Cr1 In1 O2 (C2/m), +0.75% (010) biaxial strain / PET-OMat-S (machine-learned potential) / average volume per atom 13.5 Å3/atom
Cd1 Co1 La2 Mg1 (P4/mmm) / r²SCAN / average volume per atom 27.3 Å3/atom